1. orthorhombic Hf3NbC4 (Cmmm), neutral hafnium vacancy (VHf) (site 1 of 2), 32 atoms/cell: r2SCAN (remark: doubtful: the cell's symmetry or starting geometry may have kept it from a lower structure) mean outward displacement of first-shell atoms from the defect site 0.112 Å, maximum change in position of a host atom 0.113 Å
2. rhombohedral Mn2Pd4SnSb (R-3m), cobalt on the manganese site (CoMn), 1-in-8 replacement: r²SCAN+rVV10 average DOS within approximately ±0.4 eV of the Fermi level 0.406 states/eV per atom, spin polarization near E_F -11.37 %, total magnetic moment per cell 32.9 μB, maximum local spin moment 4.294 μB
3. monoclinic MgCdTeS (Cm): vdW-DF-cx conduction-band effective mass 0.16 m₀
4. hexagonal La3RhZn3Sn2 (P-62m): vdW-DF2 average DOS within approximately ±0.4 eV of the Fermi level 0.463 states/eV per atom